Calculated properties

Ba<sub>8</sub>As<sub>5</sub>At in I-4
functional: r²SCAN+rVV10
E_above_hull: 0.0 meV/atom
crystallographic density D<sub>x</sub>: 5.50 g/cc
ΔE<sub>f</sub> with SOC: -1.446 eV/atom